Al(EtCp)I2 adsorbed on Al-terminated Ni2Al3(10-11) was studied in detailed balance with unit sticking on RPBE//rev-vdW-DF2 (remark: the same calculation in rev-vdW-DF2 missed its lab check on binding energies; an adsorbate's ring lies on the surface, and has nearly left its metal; some starts fell apart, so it may be short-lived), where its log10 of the desorption rate constant in s⁻¹ (200 °C) equals 5.3, its log10 of the desorption rate constant in s⁻¹ (300 °C) equals 7.6 and its log10 of the desorption rate constant in s⁻¹ (400 °C) equals 9.1. Within detailed balance with unit sticking on r2SCAN+rVV10//rev-vdW-DF2, the CH4/Ir(100) adsorption system (remark: the same calculation in rev-vdW-DF2 missed its lab check on binding energies) is found to have a log10 of the desorption rate constant in s⁻¹ (200 °C) of 10.6, a log10 of the desorption rate constant in s⁻¹ (300 °C) of 10.8 and a log10 of the desorption rate constant in s⁻¹ (400 °C) of 10.9. C2H2 adsorbed on Al/Cu-terminated η2-CuAl(001) (axes b < c < a) was studied in detailed balance with unit sticking on rev-vdW-DF2 (remark: this method missed its lab check on binding energies), where its log10 of the desorption rate constant in s⁻¹ (200 °C) equals -4.7, its log10 of the desorption rate constant in s⁻¹ (300 °C) equals -1.0 and its log10 of the desorption rate constant in s⁻¹ (400 °C) equals 1.6. Within detailed balance with unit sticking on r2SCAN+rVV10//rev-vdW-DF2, Al(N(CH3)2)Br2 adsorbed on Al-terminated D023-ZrAl3(110) (remark: the same calculation in rev-vdW-DF2 missed its lab check on binding energies) is found to have a log10 of the desorption rate constant in s⁻¹ (200 °C) of -11.7, a log10 of the desorption rate constant in s⁻¹ (300 °C) of -6.5 and a log10 of the desorption rate constant in s⁻¹ (400 °C) of -2.9. Al(acac)(CH3)2 adsorbed on Al/Cu-terminated θ-CuAl2(101) (acac: acetylacetonate) was studied in detailed balance with unit sticking on r2SCAN+rVV10//rev-vdW-DF2 (remark: the same calculation in rev-vdW-DF2 missed its lab check on binding energies), where its log10 of the desorption rate constant in s⁻¹ (200 °C) equals 6.3, its log10 of the desorption rate constant in s⁻¹ (300 °C) equals 8.7 and its log10 of the desorption rate constant in s⁻¹ (400 °C) equals 10.4. Within detailed balance with unit sticking on rev-vdW-DF2, CO2 surface species on a NiAl(100) slab with aluminum termination (remark: this method missed its lab check on binding energies) is found to have a log10 of the desorption rate constant in s⁻¹ (200 °C) of -5.8, a log10 of the desorption rate constant in s⁻¹ (300 °C) of -1.9 and a log10 of the desorption rate constant in s⁻¹ (400 °C) of 0.8. SiCl3F adsorbed on Si-terminated ZrSi2(021) (axes c < a < b) was studied in detailed balance with unit sticking on optB88-vdW//rev-vdW-DF2 (remark: the same calculation in rev-vdW-DF2 missed its lab check on binding energies), where its log10 of the desorption rate constant in s⁻¹ (200 °C) equals 11.8, its log10 of the desorption rate constant in s⁻¹ (300 °C) equals 12.4 and its log10 of the desorption rate constant in s⁻¹ (400 °C) equals 12.9. Within detailed balance with unit sticking on rev-vdW-DF2, SiH3CH3 adsorbed on Si/Ti-terminated C54-TiSi2(131) (axes a < b < c) (remark: this method missed its lab check on binding energies) is found to have a log10 of the desorption rate constant in s⁻¹ (200 °C) of 4.2, a log10 of the desorption rate constant in s⁻¹ (300 °C) of 6.3 and a log10 of the desorption rate constant in s⁻¹ (400 °C) of 7.7.